Calculated properties

Formula & Case & Method & Remark & Result \\
\hline
O vacancy in the vicinity of the a-SiO$_{2}$/a-La$_{2}$O$_{3}$ interface & 2-coordinated site (all Si) in amorphous SiO$_{2}$, 4.6 Å away from interface 2 & HISS & one site in one model; a metastable level in HSE06; includes a wider rearrangement of the stack; not converged with the cell's size; the same calculation in HSE06 missed its lab check & transition level above valence band of amorphous La2O3 (+1/0) 0.63 eV \\
O vacancy in the vicinity of the a-HfO$_{2}$/a-La$_{2}$O$_{3}$ interface & 4-coordinated site (all La) in amorphous La$_{2}$O$_{3}$, 2.3 Å away from interface 1 & DFT-r2SCAN & one site in one model; the glass itself may hold the carrier; a lower electronic state wasn't relaxed; includes a wider rearrangement of the stack; a lower structure may be missing; the same calculation in HSE06 missed its lab check & transition level above valence band of amorphous La2O3 (+2/0) 3.08 eV \\